V_I^× (site 1 of 2) in a sheet of TaOI2 (32-atom supercell, referenced to the pure elements) was studied in hybrid DFT (HSE06) (remark: doubtful: it includes the strain energy of another functional's geometry), where its formation energy E_f equals 2.86 eV.
V_La^× in BiLaO3 [P21/c, monoclinic] (40-atom supercell, referenced to the pure elements) was studied in hybrid DFT (HSE06) (remark: doubtful: it includes the strain energy of another functional's geometry), where its formation energy E_f equals 9.02 eV.
Within DFT (r2SCAN), Ge_Pd^× in PdPt2Ge [Fmmm, orthorhombic] (32-atom supercell, referenced to the pure elements) is found to have a formation energy E_f of 1.76 eV.
Within PET-MAD-S 1.6 (machine-learned potential), V_Ti^× (15-fold site) in Ni7Ti6 [R-3m, rhombohedral] (titanium-rich, 52 atoms/cell) is found to have a formation energy E_f of 2.89 eV.
Within r²SCAN+rVV10, V_F^× in α-PbO2-type MnF2 (fluorine-rich, 24 atoms/cell) (remark: doubtful: it includes the strain energy of another functional's geometry) is found to have a formation energy E_f of 6.02 eV.
V_Ca^× in Ni3CoCa2P4 [P-4m2, tetragonal] (40-atom supercell, referenced to the pure elements) was studied in DFT (r2SCAN), where its formation energy E_f equals 3.57 eV.
Within SevenNet-l3i5 (machine-learned potential), V_Ni^× in NiRuY2 [Fm-3m, cubic] (32-atom supercell, referenced to the pure elements) is found to have a formation energy E_f of 0.71 eV.
Within DFT (PBEsol), a neutral Ba interstitial in Ba5Sr4Ca4 [P-1] (26-atom cell, from the pure elements) (remark: doubtful: the cells may differ in a second way, such as a distortion that only some of them made, so their differences needn't come from the stated change) is found to have a formation energy E_f of 0.59 eV.
V_Ge^× (8-fold site) in Mg4BaGe3 [P4/mmm, tetragonal] (32-atom supercell, referenced to the pure elements) was studied in optB88-vdW (remark: doubtful: it includes the strain energy of another functional's geometry), where its formation energy E_f equals 2.14 eV.
Au_i^× in Sn8Cu3Au5 [P3m1, trigonal] (48-atom supercell, referenced to the pure elements) was studied in rev-vdW-DF2 (remark: doubtful: it includes the strain energy of another functional's geometry), where its formation energy E_f equals 0.89 eV.
A neutral H interstitial in BaZnIn6 [P4/mmm] (32-atom cell, from the pure elements) was studied in DFT (r2SCAN), where its formation energy E_f equals 0.53 eV.
A neutral Sb-on-As antisite (site 1 of 4) in Al7As4Sb3 [Cm] (28-atom cell, from the pure elements) was studied in hybrid DFT (HSE06), where its formation energy E_f equals 0.68 eV.